First-principles data

formula & theory & result \\
\hline
hexagonal Hf(10-11) with a cubic NiAl(110) overlayer & r2SCAN+rVV10 & work of separation 3.74 J/m²; shortest distance across 2.47 Å; contact potential 0.911 eV \\
rhombohedral AlF3(01-12) with a tetragonal ZnF2(100) overlayer, lattice match 2 & r2SCAN+rVV10 & work of separation 1.21 J/m²; shortest distance across 1.82 Å; interface dipole -1.77 eV \\
hexagonal TiSe(10-10) with a hexagonal Os(10-10) overlayer & r2SCAN+rVV10 & work of separation 3.46 J/m²; shortest distance across 2.41 Å; contact potential 1.26 eV \\
P63/mmc Zr(0001) on P63/mmc Ti(0001) & r2SCAN+rVV10 & work of separation 3.88 J/m²; shortest distance across 2.73 Å; contact potential -0.352 eV \\